At the PBEsol level, YHf$_{3}$N$_{4}$ (#166) shows a K$_{0}$ of 253 GPa.
At the r2SCAN level, Ti$_{2}$In$_{4}$N (#164) (spin polarisation off) shows a formation energy from the elements of -0.62 eV per atom.